Calculated properties

When Ga_Si (site 1 of 2) in HfSiC2 (P3m1, #156) (Ga doping level: 25%) is calculated with AM05 (remark: doubtful), the total spin moment per cell is 0.308 μB and the largest on-site spin moment is 0.099 μB. When Se substituting for Cl in Ca2H2ClBr (P4mm) (1 in 4) is calculated with PBE+D3(BJ), the total spin moment per cell is 0.926 μB and the largest on-site spin moment is 0.428 μB. We ran PBEsol on a neutral As-on-Al antisite (site 2 of 5) in Ga3Al5As4Sb4 (P3m1) (48-atom cell) (remark: doubtful) and found that its total spin moment per cell is 0.278 μB and its largest on-site spin moment is 0.036 μB. We ran PBEsol on neutral V_B in SrB6 (Pm-3m, #221) (56-atom supercell) (remark: doubtful: the cell isn't fully relaxed) and found that its total spin moment per cell is 0.113 μB and its largest on-site spin moment is 0.035 μB. When Cd_Li in ordered LiBa0.5Sr0.5F3 (P4/mmm, #123) (Cd doping level: 25%) is calculated with PBEsol, the total spin moment per cell is 1 μB and the largest on-site spin moment is 0.244 μB. When Ge_P in Al2NP (Cm, #8) (ε_biaxial = -2.25%, strain plane (10-10) in the ordered-cell basis, doping level 1/8) is calculated with r2SCAN (remark: doubtful), the total spin moment per cell is 0.481 μB and the largest on-site spin moment is 0.115 μB. When In_Ti in rutile (TiO2) (In doping level: 25%) is calculated with MS2, the total spin moment per cell is 1 μB and the largest on-site spin moment is 0.247 μB. We ran r2SCAN+D3(BJ) on neutral Se_Ga (site 2 of 2) in 3R-GaSe (28-atom supercell) and found that its total spin moment per cell is 1.074 μB and its largest on-site spin moment is 0.207 μB. We ran PBE on neutral V_P in Mg2ZnPAs (P3m1, #156) (30-atom supercell) (remark: doubtful) and found that its total spin moment per cell is 0.405 μB and its largest on-site spin moment is 0.018 μB. When neutral V_Sn (site 3 of 3) in ordered Sn0.25Si0.25Ge0.5 (P3m1, #156) (36-atom supercell) is calculated with PBE (remark: doubtful), the total spin moment per cell is 0.410 μB and the largest on-site spin moment is 0.037 μB. We ran LDA on neutral V_Al in ordered In0.5Al0.5N (P3m1, #156) (36-atom supercell) (remark: doubtful: the moment doesn't fit the electron count, so bands are partly filled on this k-mesh) and found that its total spin moment per cell is 2.875 μB and its largest on-site spin moment is 0.552 μB. We ran vdW-DF-C09 on neutral V_N in spinel Sn3N4 (28-atom supercell) (remark: doubtful) and found that its total spin moment per cell is 0.333 μB and its largest on-site spin moment is 0.051 μB. We ran PBE on Hf_Bi in LiBiF6 (R-3, #148) (1/4 substitution) and found that its total spin moment per cell is 0.994 μB and its largest on-site spin moment is 0.130 μB. When Ti_Al (site 3 of 3) in ordered Al0.5Ga0.5N (P3m1, #156) (Ti doping level: 16.7%) is calculated with revPBE (remark: doubtful: the moment doesn't fit the electron count, so bands are partly filled on this k-mesh), the total spin moment per cell is 0.654 μB and the largest on-site spin moment is 0.552 μB. We ran PBEsol on P_Te in antifluorite Rb2Te (1/8 substitution) and found that its total spin moment per cell is 1 μB and its largest on-site spin moment is 0.676 μB. We ran LDA on neutral V_Ge in Ge2SiN4 (I-42d, #122) (28-atom supercell) and found that its total spin moment per cell is 4 μB and its largest on-site spin moment is 0.240 μB. We ran PBEsol on Ag_Zn in ZnSiN2 (P3m1, #156) (Ag doping level: 11.1%) (remark: doubtful: the moment doesn't fit the electron count, so bands are partly filled on this k-mesh) and found that its total spin moment per cell is 0.778 μB and its largest on-site spin moment is 0.087 μB. When a neutral Sc-on-Sn antisite in SnSc2Te4 (R-3m) (28-atom cell) is calculated with rev-vdW-DF2 (remark: doubtful: the moment doesn't fit the electron count, so bands are partly filled on this k-mesh), the total spin moment per cell is 0.816 μB and the largest on-site spin moment is 0.255 μB. When a neutral Se vacancy (site 3 of 4) in Sn3PtSe8 (P-3m1) (36-atom cell) is calculated with rVV10 (remark: doubtful), the total spin moment per cell is 0.308 μB and the largest on-site spin moment is 0.025 μB. We ran PBEsol on Se_Cl in K2PtCl4 (P4/mmm, #123) (1/16 substitution) and found that its total spin moment per cell is 1 μB and its largest on-site spin moment is 0.282 μB. We ran PBEsol on Pb_Li in LiCl (R-3m, #166) (+1% biaxial strain in the (111) plane, 1/16 doping) and found that its total spin moment per cell is 1 μB and its largest on-site spin moment is 0.180 μB. When neutral V_Si in ordered Si0.5Ge0.5 (P3m1, #156) (36-atom supercell) is calculated with PBE (remark: doubtful), the total spin moment per cell is 0.155 μB and the largest on-site spin moment is 0.018 μB. We ran AM05 on Cu_Zn in a sheet of ordered Mg0.5Zn0.5Cl2 (Cu doping level: 25%) and found that its total spin moment per cell is 1 μB and its largest on-site spin moment is 0.462 μB. We ran PBEsol on a neutral Si vacancy (site 1 of 3) in SnSiC2 (P3m1) (36-atom cell) (remark: doubtful: the moment doesn't fit the electron count, so bands are partly filled on this k-mesh) and found that its total spin moment per cell is 0.766 μB and its largest on-site spin moment is 0.065 μB. We ran r2SCAN+rVV10 on neutral V_Si in β-Si3N4 (42-atom supercell) and found that its total spin moment per cell is 4 μB and its largest on-site spin moment is 0.681 μB. When Ge_P in ordered AlP0.5As0.5 (P-4m2, #115) (Ge doping level: 12.5%) is calculated with PBE (remark: doubtful), the total spin moment per cell is 0.234 μB and the largest on-site spin moment is 0.029 μB. When Mo substituting for V in orthorhombic CrVO4 (Cmcm) (25% Mo) is calculated with r2SCAN, the total spin moment per cell is 12.99 μB and the largest on-site spin moment is 2.970 μB. When O_C in CrHfCN (Cm, #8) (1/8 substitution) is calculated with PBE (remark: doubtful), the total spin moment per cell is 0.105 μB and the largest on-site spin moment is 1.946 μB. When neutral Ni_Sn (11-fold site) in Ni7Sn4 (P-6m2, #187) (33-atom supercell) is calculated with AM05 (remark: doubtful), the total spin moment per cell is 0.096 μB and the largest on-site spin moment is 0.046 μB. We ran PBEsol on neutral V_B (6-fold site) in NbFeB (P31m, #157) (27-atom supercell) (remark: doubtful) and found that its total spin moment per cell is 1.931 μB. We ran LDA on In_Si (site 2 of 3) in wollastonite-1A (CaSiO3) (1/6 substitution) and found that its total spin moment per cell is 1 μB and its largest on-site spin moment is 0.150 μB. We ran PBE+D3(BJ) on S_Br in ordered CdCl1.5Br0.5 (P3m1, #156) (1/4 substitution) and found that its total spin moment per cell is 1 μB and its largest on-site spin moment is 0.451 μB.